Simulation summary

r2SCAN run on phosphorus occupying aluminum sites at a Σ7 (321)/[1̄11] symmetrical tilt boundary in NiAl with the CsCl structure, 3.26 solute atoms/nm² finished: smallest distance between an phosphorus atom and any nickel atom = 2.23 Å, smallest distance between an phosphorus atom and any aluminum atom = 2.63 Å, Bader-analysis charge state of the phosphorus solute (negative = electrons gained) = -0.81 e, grain boundary expansion relative to the clean boundary, measured along the boundary normal = -0.05 Å